Computed values

We ran r2SCAN on the 90° Shockley partial dislocation in SiC (#216) (Burgers vector 1/6⟨112⟩, line along ⟨110⟩, glide plane (111), core structure: glide set, with the single-period reconstruction, dipole array with cores 15 Å apart) (remark: this method missed its lab check) and found that its core energy above that of the lowest structure in r2SCAN (mean of the C and Si cores) is 0.083 eV/Å.

We ran dielectric-dependent r²SCAN hybrid on r²SCAN geometries on the 30° Shockley partial dislocation on the basal plane in aluminum nitride (AlN) (#186) (Burgers vector 1/3⟨1-100⟩, line along ⟨11-20⟩, glide plane (0001), core structure: shuffle set, without the glide set's core column, dipole array with cores 14 Å apart) (remark: the same calculation in r2SCAN missed its lab check) and found that its core energy above that of the lowest structure in r2SCAN (mean of the Al and N cores) is 0.759 eV/Å.